Calculated properties

With spline MEAM (force field), we obtain for BC8 Si (under biaxial strain of +1.5% in the (110) plane, other dimensions fixed) (remark: without LO-TO splitting) a highest optical phonon frequency at Γ of 529 cm-1. Experiment gives unstrained Si (diamond, Fd-3m) a highest zone-centre phonon of 521 cm⁻¹ (Raman scattering).

With PBEsol, we obtain for ZrV4Mo (space group #216) a VRH shear modulus G of 26.71 GPa, a Young's modulus (Voigt–Reuss–Hill average) of 76.53 GPa, an elastic modulus C11 of 213.5 GPa, an elastic modulus C12 of 177.0 GPa, an elastic modulus C44 of 34.48 GPa and a νH of 0.433.